When Cr on Al's site in wurtzite AlN in P63mc (charge +2, spin 1/2, about Cs symmetry, nucleus: Al with 4 N at 1.87 to 1.98 Å, 3.12 Å from the atom with the most spin) is calculated with HSE06 (remark: the isotropic part lacks core polarization), the ²⁷Al Fermi contact coupling A_iso is 4.59 MHz and the ²⁷Al dipolar hyperfine coupling b (A∥ = a_iso + 2b) is 0.56 MHz.
When a Na atom occupying an Al lattice site in α-aluminium oxide (charge 0, spin 1, about C1 symmetry, nucleus: Al with 6 O at 1.81 to 2.02 Å, 1.88 Å from the atom with the most spin, mean of 2 alike) is calculated with r²SCAN on HSE06 geometries (remark: the isotropic part lacks core polarization), the ²⁷Al Fermi contact coupling A_iso is -10.9 MHz and the ²⁷Al dipolar hyperfine coupling b (A∥ = a_iso + 2b) is 0.35 MHz.